Simulation summary

[r2SCAN+U] monoclinic Ba3WO6 (P21/c): volume = 16 Å³ per atom
[DFT-r2SCAN] MgZr2N3 (Immm): volume = 12 Å³ per atom